First-principles data

Q: What does r²SCAN give for the Te 3d core level of cubic ordered Cd₀.₂₅Zn₀.₇₅Te (P4̄3m, No. 215) (reference: NiTe2, in space group 164)?
A: The EB measured from E_VBM is 572.25 eV, the BE shift is -0.37 eV, the ΔBE (initial-state contribution) is -1.34 eV and the core-hole screening contribution to the binding energy shift is 0.98 eV.